Computed values

Compound  Space group  Case  Functional  Remark  Result
Sc₃Zn₅  Cmmm, #65  -  HSE06 hybrid DFT  -  DOS within ~0.2 eV of E_F 0.330 states/eV per atom; VRH shear modulus G 45.15 GPa; VRH Young's modulus 113.1 GPa; isotropic Poisson ratio (VRH) 0.253; longitudinal wave velocity of the polycrystalline aggregate 5.043 km/s; S-wave velocity of the polycrystalline material 2.902 km/s
MnTiSb2  P-3m1  -  SCAN  -  DOS within ~0.2 eV of E_F 0.413 states/eV per atom; mean Fermi velocity ⟨v_F⟩ 4.493 10⁵ m/s; spin polarization around the Fermi energy 2.71 %; maximum local spin moment 3.897 μ_B
AlCo₃Nb₂  P4/mmm, #123  +4.5% biaxial strain in the (110) plane  OFR2  -  DOS within ~0.2 eV of E_F 0.902 states/eV per atom
Cu₇Ti  Fm3̄m, #225  -  DFT (PBEsol)  -  DOS within ~0.2 eV of E_F 0.721 states/eV per atom; spin polarization around the Fermi energy 52.01 %; maximum local spin moment 0.404 μ_B
B2 TiPt  Pm-3m  -  r²SCAN-L  -  DOS within ~0.2 eV of E_F 1.422 states/eV per atom; mean Fermi velocity ⟨v_F⟩ 3.863 10⁵ m/s; relative energy E_rel (reference: Pmma structure) 139.4 meV per atom
CuLi₇  Cmmm, #65  +3% shear strain between [010] and [100]  HISS  -  DOS within ~0.2 eV of E_F 0.366 states/eV per atom; energy difference ΔE with respect to the unstrained lattice 0.671 meV per atom; τ 0.337 GPa
V₂O  P3̄m1, #164  on the lattice of Ti2O  mBEEF  -  DOS within ~0.2 eV of E_F 1.406 states/eV per atom; mean Fermi velocity ⟨v_F⟩ 2.426 10⁵ m/s
Ti₃S₄Te₂  P3m1, #156  -  rev-vdW-DF2  -  DOS within ~0.2 eV of E_F 0.417 states/eV per atom
CoIr₃  I4/mmm, #139  -1% uniaxial strain along [001]  DFT (PBEsol)  -  DOS within ~0.2 eV of E_F 1.214 states/eV per atom; mean Fermi velocity ⟨v_F⟩ 4.220 10⁵ m/s; spin polarization around the Fermi energy 3.23 %; maximum local spin moment 1.009 μ_B; local orbital moment on the most magnetic species 0.006 μ_B; energy difference ΔE with respect to the unstrained lattice 1.787 meV per atom
Sn₂VTi₅O₂  Amm2, #38  -  DFT (PBEsol)  -  DOS within ~0.2 eV of E_F 0.692 states/eV per atom
Pd₆MnV  P4/mmm, #123  -  r2SCAN meta-GGA  -  DOS within ~0.2 eV of E_F 0.761 states/eV per atom; spin polarization around the Fermi energy 16.95 %; maximum local spin moment 4.315 μ_B
W₅MoNb  Cm, #8  -1.5% biaxial strain in the (001) plane  r2SCAN meta-GGA  -  DOS within ~0.2 eV of E_F 0.379 states/eV per atom; energy difference ΔE with respect to the unstrained lattice 10.76 meV per atom; average in-plane stress (tensile positive) -7.076 GPa
NiMo₂W  R3̄m, #166  on the lattice of NbMo2Ni  r2SCAN meta-GGA  -  DOS within ~0.2 eV of E_F 0.915 states/eV per atom; mean Fermi velocity ⟨v_F⟩ 4.258 10⁵ m/s
Ag₂AuPd  P3̄m1, #164  -  HSE06 hybrid DFT  -  DOS within ~0.2 eV of E_F 0.210 states/eV per atom; mean Fermi velocity ⟨v_F⟩ 11.24 10⁵ m/s
Al₃Ni₂Ru  P3̄m1, #164  -  rev-vdW-DF2  -  DOS within ~0.2 eV of E_F 0.508 states/eV per atom
AlGa₄N₂As₃  R3m, #160  at 15 GPa  MS-B86bl  -  DOS within ~0.2 eV of E_F 0.082 states/eV per atom
AlCuZr  Imma, #74  -3% uniaxial strain along [010]  r2SCAN meta-GGA  -  DOS within ~0.2 eV of E_F 1.108 states/eV per atom; energy difference ΔE with respect to the unstrained lattice 10.73 meV per atom; axial stress under uniaxial loading (tensile positive) -7.112 GPa
Hf3Pt2PdAl3  P-62m  -  optB88-vdW  -  DOS within ~0.2 eV of E_F 0.297 states/eV per atom
PtCu3Al3  R3m  -  DFT (PBEsol)  -  DOS within ~0.2 eV of E_F 0.367 states/eV per atom
NiNbTiSi₃  Amm2, #38  -  r2SCAN meta-GGA  -  DOS within ~0.2 eV of E_F 0.576 states/eV per atom
U2N2Te  P-3m1  -  PBEsol+SOC  doubtful  DOS within ~0.2 eV of E_F 1.730 states/eV per atom; maximum local spin moment 1.132 μ_B; highest atom-resolved orbital moment m_L in absolute value 1.669 μ_B
Bi₂Ba  P2₁/m, #11  -  BEEF-vdW  -  DOS within ~0.2 eV of E_F 0.253 states/eV per atom
Fe₂TiHf₃  Amm2, #38  -  r2SCAN meta-GGA  -  DOS within ~0.2 eV of E_F 0.979 states/eV per atom; spin polarization around the Fermi energy -34.81 %; maximum local spin moment 1.625 μ_B
TiRuRhIn  F-43m  -  HSE06 hybrid DFT  -  DOS within ~0.2 eV of E_F 0.056 states/eV per atom